{"compound": "amorphous Si3N4, surface groups: 4.3 NH2/nm² + 4.3 NH/nm²", "system": "reaction N-H* + HfCp(NMe2)3 → N-Hf(C5H5)(NMe2)2* + HNMe2 (HfCp(NMe2)3 = (cyclopentadienyl)tris(dimethylamido)hafnium) at a full inhibitor layer of benzotriazole (bound by benzotriazole + NH2* → C6H4N3* + NH3; 3.4 per nm²), surface cell area 1.16 nm², p = 10 Pa", "method": "transition-state theory on ωB97M-V//r²SCAN+rVV10", "remark": "not checked against measurements; from a constrained structure, not a true saddle; its edge-sharing tetrahedra may be unusually reactive; one patch of a glass that a learned potential made; the slab has a lower form; with estimated vibrations", "decadic logarithm of the rate coefficient in s⁻¹ for reaction out of the adsorbed state at 250 °C": -39.3}
{"compound": "a-Al2O3 with a surface OH coverage of 7.2 per nm²", "system": "reaction [C11H19O2]* + Mo(CO)6 → [C11H19O2]Mo(CO)5* + CO at a full inhibitor layer of 2,2,6,6-tetramethyl-3,5-heptanedione (enol) (bound by Hthd + OH* → C11H19O2* + H2O; 1.8 per nm²), less one molecule per cell,, surface cell area 1.11 nm², p = 10 Pa", "method": "transition-state theory on optB88-vdW//r²SCAN+rVV10", "remark": "not checked against measurements; one patch of a glass that a learned potential made; the slab has a lower form; with estimated vibrations", "decadic logarithm of the rate coefficient in s⁻¹ for reaction out of the adsorbed state at 250 °C": -5.7}
{"compound": "a-SiO2 with a surface OH coverage of 4.1 per nm²", "system": "reaction O-H* + MoO2Cl2 → O-MoO2Cl* + HCl at a full inhibitor layer of methanesulfonic acid (bound by MeSO3H + OH* → CH3SO3* + H2O; 3.4 per nm²), surface cell area 1.45 nm², p = 10 Pa", "method": "transition-state theory on ωB97M-V//r²SCAN+rVV10", "remark": "not checked against measurements; one patch of a glass that a learned potential made; the slab has a lower form; with estimated vibrations", "decadic logarithm of the rate coefficient in s⁻¹ for reaction out of the adsorbed state at 400 °C": -3.4}
{"compound": "a-HfO2 with a surface OH coverage of 6.7 per nm²", "system": "reaction O-H* + Ru(EtCp)2 → O-Ru(EtCp)* + EtCpH (Ru(EtCp)2 = bis(ethylcyclopentadienyl)ruthenium) at a full inhibitor layer of ethanol (bound by EtOH + OH* → C2H5O* + H2O; 5.9 per nm²), surface cell area 1.19 nm², p = 10 Pa", "method": "transition-state theory on HSE06-D3(BJ)//r²SCAN+rVV10", "remark": "not checked against measurements; from a constrained structure, not a true saddle; one patch of a glass that a learned potential made; with estimated vibrations", "decadic logarithm of the rate coefficient in s⁻¹ for reaction out of the adsorbed state at 250 °C": -56.9}
{"compound": "Ru (0001), bare", "system": "reaction Hf(OtBu)4 → Hf(OtBu)3* + OtBu* (Hf(OtBu)4 = tetrakis(tert-butoxo)hafnium) at a full inhibitor layer of (dimethylamino)trimethylsilane (bound by SiMe3(NMe2) → SiC5H14N* + ½ H2; 1.9 per nm²), less one molecule per cell,, surface cell area 1.57 nm², p = 10 Pa", "method": "transition-state theory on optB88-vdW//r²SCAN+rVV10", "remark": "not checked against measurements; an unconfirmed saddle; with estimated vibrations", "decadic logarithm of the rate coefficient in s⁻¹ for reaction out of the adsorbed state at 250 °C": -2.7}
{"compound": "W (110), bare", "system": "reaction ethanedithiol → C2H5S2* + H* (by S-H scission; ethanedithiol = 1,2-ethanedithiol), surface cell area 1.13 nm², p = 10 Pa", "method": "transition-state theory on rev-vdW-DF2//r²SCAN+rVV10", "remark": "this method missed its lab check on sticking probabilities; with estimated vibrations", "decadic logarithm of the rate coefficient in s⁻¹ for reaction out of the adsorbed state at 250 °C": 11.0}
{"compound": "Cu2O(100) with 5.6 bridging OH per 100 Å² (model for the native oxide on copper)", "system": "reaction RuCp2 → C10H9Ru* + H* (by C-H scission; RuCp2 = bis(cyclopentadienyl)ruthenium), surface cell area 1.43 nm², p = 10 Pa", "method": "transition-state theory on optB88-vdW//r²SCAN+rVV10", "remark": "r2SCAN+rVV10 missed its lab check on sticking probabilities; a higher saddle may lie on the way", "decadic logarithm of the rate coefficient in s⁻¹ for reaction out of the adsorbed state at 250 °C": -1.9}
{"compound": "bare TiN(100)", "system": "reaction Mo(NtBu)2(NMe2)2 → C12H29MoN4* + H* (by C-H scission, with the H going to the surface's N; Mo(NtBu)2(NMe2)2 = bis(tert-butylimido)bis(dimethylamido)molybdenum), 1.78 nm² cell, gas at 10 Pa", "method": "transition-state theory on rev-vdW-DF2//r²SCAN+rVV10", "remark": "this method missed its lab check on sticking probabilities; other bonds change too; with estimated vibrations", "decadic logarithm of the rate coefficient in s⁻¹ for reaction out of the adsorbed state at 250 °C": -3.7}
{"compound": "Cu (111), bare", "system": "reaction Zr(NMe2)4 → Zr(NMe2)3* + NMe2* (Zr(NMe2)4 = tetrakis(dimethylamido)zirconium) at a full inhibitor layer of butanethiol (bound by BuSH → C4H9S* + ½ H2; 6.1 per nm²), less one molecule per cell,, surface cell area 1.48 nm², p = 10 Pa", "method": "transition-state theory on optB88-vdW//r²SCAN+rVV10", "remark": "not checked against measurements; a higher saddle may lie on the way; a surface atom is drawn up, over an unknown barrier; an unconfirmed saddle; with estimated vibrations", "decadic logarithm of the rate coefficient in s⁻¹ for reaction out of the adsorbed state at 250 °C": -24.0}
{"compound": "Si(100)-(2×1), with one H on each dimer atom", "system": "reaction PCl3 → PCl2* + Cl* (opening one of the surface's Si-Si bonds), 1.18 nm² cell, gas at 10 Pa", "method": "transition-state theory on optB88-vdW//r²SCAN+rVV10", "remark": "r2SCAN+rVV10 missed its lab check on sticking probabilities; with estimated vibrations", "decadic logarithm of the rate coefficient in s⁻¹ for reaction out of the adsorbed state at 250 °C": -2.9}